{"formula": "H–Si(100)(2×1) with one Si–H bond per dimer atom", "case": "band of the Si-Si stretch of Si bonded to C, two O and Si (mixed with the motion of the slab's own bonds; one mode per cell) at the reacting site after the step Si-H* + Si(nPr)(OMe)3 → Si-Si(nPr)(OMe)2* + MeOH, 1.2 nm² per periodic cell", "xc": "DFT (PBEsol)", "remark": "not checked against measurements; the product may have lower forms; rough, from few k-points", "infrared intensity (per cell, summed over both in-plane directions) [km/mol]": 16}
{"formula": "α-cristobalite SiO2(101) with 4.9 single silanols per nm²", "case": "band of the skeletal bend at CH bonded to two C and Hf (the lower in wavenumber of 2 such; 2 modes per cell) at the reacting site after the step O-Hf(C5H5)(NMe2)2* → O-HfH(C5H5)(NMe2)* + MeN=CH2 (earlier: HfCp(NMe2)3 binds at O-H and loses NMe2 as HNMe2), 1.6 nm² cell", "xc": "rev-vdW-DF2", "remark": "not checked against measurements; the product may have lower forms", "infrared intensity (per cell, field normal to the surface) [km/mol]": 0.3}